DFT-r2SCAN gives RbBe2F5 [C2, No. 5] (remark: signs depend on the cell's orientation) a linear electro-optic coefficient r22 of -0.06 pm/V and a linear electro-optic coefficient r61 of -0.05 pm/V.

r²SCAN and r²SCAN+rVV10 predicts that HgZn2Te3 [Cc] (remark: signs depend on the cell's orientation) has a linear electro-optic coefficient r33 of -9.23 pm/V, a linear electro-optic coefficient r21 of -6.20 pm/V, a linear electro-optic coefficient r62 of -5.78 pm/V, a linear electro-optic coefficient r11 of 5.55 pm/V, a linear electro-optic coefficient r23 of 4.66 pm/V and a linear electro-optic coefficient r51 of 4.24 pm/V.

DFT-r2SCAN gives CsSi(P2O7)F [P21] (remark: signs depend on the cell's orientation) a linear electro-optic coefficient r22 of -1.73 pm/V, a linear electro-optic coefficient r43 of 0.87 pm/V, a linear electro-optic coefficient r61 of 0.66 pm/V, a linear electro-optic coefficient r32 of 0.65 pm/V, a linear electro-optic coefficient r12 of 0.33 pm/V and a linear electro-optic coefficient r63 of 0.10 pm/V.

DFT-r2SCAN predicts that K2SnO2 [P212121] (remark: signs depend on the cell's orientation) has a linear electro-optic coefficient r63 of 0.70 pm/V, a linear electro-optic coefficient r52 of 0.28 pm/V and a linear electro-optic coefficient r41 of 0.02 pm/V.

r²SCAN and r²SCAN+rVV10 gives BaAgAuGeS4 [C2, No. 5] (remark: signs depend on the cell's orientation) a linear electro-optic coefficient r63 of 0.34 pm/V and a linear electro-optic coefficient r52 of 0.27 pm/V.

DFT-r2SCAN gives stannite-type CZGS (remark: signs depend on the cell's orientation) a linear electro-optic coefficient r41 of 3.41 pm/V and a linear electro-optic coefficient r63 of 3.01 pm/V.

DFT-r2SCAN predicts that Y4Al4O11 [P1, No. 1] (remark: signs depend on the cell's orientation) has a linear electro-optic coefficient r31 of -0.33 pm/V, a linear electro-optic coefficient r22 of -0.27 pm/V, a linear electro-optic coefficient r43 of 0.24 pm/V, a linear electro-optic coefficient r12 of -0.20 pm/V, a linear electro-optic coefficient r21 of 0.20 pm/V and a linear electro-optic coefficient r62 of 0.07 pm/V.

r²SCAN and r²SCAN+rVV10 predicts that MgHgCd2S4 [I-42m, No. 121] (remark: signs depend on the cell's orientation) has a linear electro-optic coefficient r63 of -5.49 pm/V and a linear electro-optic coefficient r41 of -4.16 pm/V.

DFT-r2SCAN gives Al17O21N3 [P1, No. 1] (remark: signs depend on the cell's orientation) a linear electro-optic coefficient r12 of 0.01 pm/V, a linear electro-optic coefficient r41 of -0.01 pm/V, a linear electro-optic coefficient r21 of -0.01 pm/V, a linear electro-optic coefficient r63 of 0.00 pm/V and a linear electro-optic coefficient r32 of 0.00 pm/V.

r²SCAN and r²SCAN+rVV10 gives Si2Te3S [Cm, No. 8] (remark: signs depend on the cell's orientation) a linear electro-optic coefficient r53 of 0.38 pm/V, a linear electro-optic coefficient r21 of -0.36 pm/V, a linear electro-optic coefficient r62 of -0.20 pm/V and a linear electro-optic coefficient r51 of -0.18 pm/V.

DFT-r2SCAN predicts that In4Sn3O12 [P1, No. 1] (remark: signs depend on the cell's orientation) has a linear electro-optic coefficient r21 of 0.09 pm/V, a linear electro-optic coefficient r61 of 0.07 pm/V, a linear electro-optic coefficient r42 of 0.06 pm/V, a linear electro-optic coefficient r43 of -0.03 pm/V, a linear electro-optic coefficient r32 of 0.02 pm/V and a linear electro-optic coefficient r41 of 0.01 pm/V.

r²SCAN and r²SCAN+rVV10 gives tin(II) sulfide [Cmc2_1, No. 36] (remark: signs depend on the cell's orientation) a linear electro-optic coefficient r33 of -14.0 pm/V, a linear electro-optic coefficient r13 of -11.5 pm/V, a linear electro-optic coefficient r51 of -9.79 pm/V, a linear electro-optic coefficient r23 of 8.33 pm/V and a linear electro-optic coefficient r42 of 3.93 pm/V.

DFT-r2SCAN predicts that AgSc5S8 [F-43m, No. 216] (remark: signs depend on the cell's orientation) has a linear electro-optic coefficient r41 of -0.64 pm/V.

r²SCAN and r²SCAN+rVV10 predicts that wurtzite CdS [P63mc] (remark: signs depend on the cell's orientation) has a linear electro-optic coefficient r33 of -3.05 pm/V, a linear electro-optic coefficient r13 of 1.62 pm/V and a linear electro-optic coefficient r51 of 1.52 pm/V.

r²SCAN and r²SCAN+rVV10 gives defect chalcopyrite CdAl2Te4 (remark: signs depend on the cell's orientation) a linear electro-optic coefficient r41 of -3.99 pm/V, a linear electro-optic coefficient r63 of -3.40 pm/V, a linear electro-optic coefficient r51 of 0.71 pm/V and a linear electro-optic coefficient r13 of 0.66 pm/V.

DFT-r2SCAN predicts that Cu6TaNbS8 [P-4m2, No. 115] (remark: signs depend on the cell's orientation) has a linear electro-optic coefficient r51 of 0.70 pm/V and a linear electro-optic coefficient r13 of 0.69 pm/V.

DFT-r2SCAN gives Pb3TiO5 [P21] (remark: signs depend on the cell's orientation) a linear electro-optic coefficient r43 of -2.84 pm/V, a linear electro-optic coefficient r32 of -2.75 pm/V, a linear electro-optic coefficient r22 of 1.90 pm/V, a linear electro-optic coefficient r41 of -1.20 pm/V, a linear electro-optic coefficient r63 of -0.27 pm/V and a linear electro-optic coefficient r12 of -0.16 pm/V.

r²SCAN and r²SCAN+rVV10 gives AgAlTeS [Cc, No. 9] (remark: signs depend on the cell's orientation) a linear electro-optic coefficient r11 of 0.97 pm/V, a linear electro-optic coefficient r62 of 0.50 pm/V, a linear electro-optic coefficient r21 of 0.23 pm/V and a linear electro-optic coefficient r33 of -0.13 pm/V.

DFT-r2SCAN gives Ta12MoO33 [C2, No. 5] (remark: signs depend on the cell's orientation) a linear electro-optic coefficient r32 of -0.25 pm/V, a linear electro-optic coefficient r12 of 0.22 pm/V, a linear electro-optic coefficient r41 of 0.15 pm/V, a linear electro-optic coefficient r22 of -0.15 pm/V, a linear electro-optic coefficient r63 of 0.15 pm/V and a linear electro-optic coefficient r43 of -0.06 pm/V.

DFT-r2SCAN gives BiCuMo2O8 [P1, No. 1] (remark: signs depend on the cell's orientation) a linear electro-optic coefficient r63 of -2.99 pm/V, a linear electro-optic coefficient r62 of -2.79 pm/V, a linear electro-optic coefficient r51 of -2.20 pm/V, a linear electro-optic coefficient r53 of -1.41 pm/V, a linear electro-optic coefficient r31 of 1.26 pm/V and a linear electro-optic coefficient r32 of 1.17 pm/V.

DFT-r2SCAN predicts that Ag2BeGeSe4 [I-4, No. 82] (remark: signs depend on the cell's orientation) has a linear electro-optic coefficient r41 of -5.50 pm/V, a linear electro-optic coefficient r63 of -4.65 pm/V, a linear electro-optic coefficient r13 of -2.85 pm/V and a linear electro-optic coefficient r51 of -2.39 pm/V.

DFT-r2SCAN gives β-trilithium phosphate (remark: signs depend on the cell's orientation) a linear electro-optic coefficient r33 of 0.98 pm/V, a linear electro-optic coefficient r13 of -0.40 pm/V, a linear electro-optic coefficient r23 of -0.31 pm/V, a linear electro-optic coefficient r51 of -0.28 pm/V and a linear electro-optic coefficient r42 of -0.20 pm/V.

DFT-r2SCAN predicts that MgZn3O4 [Pmn2_1, No. 31] (remark: signs depend on the cell's orientation) has a linear electro-optic coefficient r33 of -3.42 pm/V, a linear electro-optic coefficient r13 of 1.50 pm/V, a linear electro-optic coefficient r23 of 1.50 pm/V, a linear electro-optic coefficient r42 of 1.24 pm/V and a linear electro-optic coefficient r51 of 1.23 pm/V.

DFT-r2SCAN predicts that BaCu2SiSeS3 [P1, No. 1] (remark: signs depend on the cell's orientation) has a linear electro-optic coefficient r13 of 1.08 pm/V, a linear electro-optic coefficient r11 of -1.05 pm/V, a linear electro-optic coefficient r23 of -0.85 pm/V, a linear electro-optic coefficient r63 of 0.62 pm/V, a linear electro-optic coefficient r41 of 0.51 pm/V and a linear electro-optic coefficient r12 of -0.50 pm/V.

DFT-r2SCAN gives Bi7O5F11 [C2, No. 5] (remark: signs depend on the cell's orientation) a linear electro-optic coefficient r43 of -1.80 pm/V, a linear electro-optic coefficient r61 of 1.32 pm/V, a linear electro-optic coefficient r52 of -0.71 pm/V, a linear electro-optic coefficient r63 of -0.30 pm/V, a linear electro-optic coefficient r12 of -0.29 pm/V and a linear electro-optic coefficient r32 of -0.28 pm/V.

DFT-r2SCAN predicts that La4Zr3O12 [P1, No. 1] (remark: signs depend on the cell's orientation) has a linear electro-optic coefficient r43 of -0.61 pm/V, a linear electro-optic coefficient r33 of -0.37 pm/V, a linear electro-optic coefficient r62 of 0.34 pm/V, a linear electro-optic coefficient r42 of 0.20 pm/V, a linear electro-optic coefficient r32 of -0.16 pm/V and a linear electro-optic coefficient r41 of 0.02 pm/V.

DFT-r2SCAN gives Ga3SiCN3 [Pm] (remark: signs depend on the cell's orientation) a linear electro-optic coefficient r23 of -0.44 pm/V, a linear electro-optic coefficient r42 of -0.31 pm/V, a linear electro-optic coefficient r62 of 0.28 pm/V, a linear electro-optic coefficient r11 of 0.26 pm/V, a linear electro-optic coefficient r53 of 0.16 pm/V and a linear electro-optic coefficient r21 of 0.14 pm/V.

DFT-r2SCAN gives TiAuIn [F-43m, No. 216] (remark: signs depend on the cell's orientation) a linear electro-optic coefficient r41 of -0.68 pm/V.

DFT-r2SCAN predicts that CuAu-ordered InGaP2 [P-4m2, No. 115] (remark: signs depend on the cell's orientation) has a linear electro-optic coefficient r51 of 1.87 pm/V and a linear electro-optic coefficient r13 of 1.79 pm/V.

DFT-r2SCAN gives Nd2Be2SiO7 [P-42_1m, No. 113] (remark: signs depend on the cell's orientation) a linear electro-optic coefficient r41 of -0.41 pm/V and a linear electro-optic coefficient r63 of -0.34 pm/V.

DFT-r2SCAN predicts that BaS3O9 [P2_1, No. 4] (remark: signs depend on the cell's orientation) has a linear electro-optic coefficient r63 of 0.49 pm/V and a linear electro-optic coefficient r52 of -0.47 pm/V.

r²SCAN and r²SCAN+rVV10 gives W3Se4S2 [P-6m2] (remark: signs depend on the cell's orientation) a linear electro-optic coefficient r22 of 0.08 pm/V.